Compound  System  Method  Remark  ²⁹Si isotropic hf coupling (Axx + Ayy + Azz)/3 [MHz]  ²⁹Si dipolar hyperfine coupling T (A∥ = a_iso + 2T) [MHz]
c-Si  Cr_i–B_Si, charge +1, spin 2, about Cs symmetry, nucleus: Si with 1 B at 2.09 Å and 3 Si at 2.39 Å, 4.32 Å from the atom with the most spin  DD-PBE0 on HSE06 geometries  the isotropic part lacks core polarization  -8.93  -0.48